Simulation summary

hafnium disulfide, atomically thin sheet; PET-MAD-S 1.6 (machine-learned potential); average in-plane Young's modulus of the sheet 71.79 N/m
InB5N5P [P3m1]; r²SCAN+rVV10; average volume per atom 10.5 Å³/atom